amorphous Ga-Zn oxide (Ga:Zn = 1:1), Zn atom (bonded to 4 O at 1.88 to 2.01 Å), defect-free, quenched sample 3
functional: LAK on r2SCAN geometries
remark: such values missed their lab check; a learned potential made the glass
⁶⁷Zn NMR quadrupolar coupling parameter C_Q: -18.2 MHz

amorphous indium gallium zinc oxide with an atomic ratio of In:Ga:Zn = 5:1:3, Zn atom (bonded to 5 O; 3.01 Å from the defect) at interstitial H (charge +1; as a hydroxyl; nearest metals Ga at 2.3 Å, In at 2.5 Å, Ga at 2.8 Å, In at 2.9 Å and Zn at 3.0 Å)
functional: HSE06 on r2SCAN geometries
remark: such values missed their lab check; a learned potential made the glass; includes a lasting rearrangement of the glass
⁶⁷Zn NMR quadrupolar coupling parameter C_Q: 12.6 MHz